Computed values

- tetragonal RbAlO2 in I-42d, (110) slab, d_slab = 4.0 Å: HSE12s ionisation energy 5.62 eV
- tetragonal GaAl4As5 in I-4m2, (100) slab, d_slab = 4.0 Å: r2SCAN+D4 ionisation energy 5.82 eV
- CaZnTeO5 in C2/c, (010) surface, 9.2 Å film: HISS+SOC ionisation energy 7.78 eV
- rhombohedral BiSbSeTe2 in R-3m, ultrathin sheet, 2 ML: HSE06+D3(BJ) ionisation energy 5.36 eV
- monoclinic Hf4ZrS5Se5 in Cm, ultrathin sheet, 2 ML: vdW-DF-C09 (remark: doubtful) ionisation energy 5.76 eV
- orthorhombic BaSnS3 in Pnma, (010) slab, d_slab = 7.9 Å: HSE ionisation energy 6.05 eV
- 2H-BaNiO3, (11-20) slab, d_slab = 8.4 Å: GGA-PBEsol ionisation energy 4.87 eV
- TaGaOCl4, ultrathin sheet: r²SCAN ionisation energy 7.21 eV